First-principles data

* Zn6S4TeSe (R3, No. 146): SevenNet-0 (machine-learned potential) mixing energy relative to Zn3S2Se and Zn3S2Te in the R3 structure 3.707 meV/atom